BaSrCuO3 in #59 (2/2 SL) was studied in r²SCAN, where its mean distance from Sr to its 7 nearest neighbours equals 2.607 Å. Sr2AgMg in #11 was studied in r²SCAN, where its mean distance from Sr to its 7 nearest neighbours equals 3.550 Å.